Computed values

compound	system	method	remark	reaction energy E$_{rxn}$, non-interacting separate adsorbates [eV]
the reaction CH2N(CH2)CH2CH2N* → CH2N(CH)CH2CH2N* + H* on Co/Si-terminated CoSi2(110)	-	rev-vdW-DF2	not checked against measurements	0.12
the reaction RhO(hfac)* → Rh(hfac)* + O* on Rh(100)	hfac: hexafluoroacetylacetonate	optB88-vdW//rev-vdW-DF2	this method puts whole depositions too far uphill; a bond is so stretched that an adsorbate may be little more than its pieces	0.15
elementary step N$_2$O* → N$_2$* + O* on EtCp-covered Ir(111) (1.9 EtCp nm⁻²)	simulation cell of 1.61 nm² in the surface plane	rev-vdW-DF2	not checked against measurements	-1.94
the reaction H2* + I* → HI* + H* on Al-terminated D023-ZrAl3(110)	-	optB88-vdW//rev-vdW-DF2	not checked against measurements	1.41
reaction AlH2(EtCp)* → AlH2* + (EtCp)* on Al-terminated Ni2Al3(10-11)	-	r²SCAN+rVV10//rev-vdW-DF2	this method puts whole depositions too far uphill; an adsorbate's ring lies on the surface, and has nearly left its metal	-0.40
the reaction Hacac* → acac* + H* on Al/Cu-terminated η2-CuAl(001) (axes b < c < a)	Hacac: acetylacetone (enol), acac: acetylacetonate	optB88-vdW//rev-vdW-DF2	not checked against measurements	-0.28